Calculated properties

HISS gives a Si dangling bond (backed by three Si, a model of the Pb1 centre) with added H near the interface of SiO2 with incorporated nitrogen on Si(001) (0.6 Å from interface 2 on the Si side) (remark: one site in one model; shallow levels aren't counted; a lower structure may be missing) a thermodynamically stable charge state across the entire band gap of Si of 0.00 e.